DFT results

C2CaK2O6 (R-3m), biaxially strained by -3% in the (10-10) plane | PBE0@PBE | calculated lowest direct bandgap 7.426 eV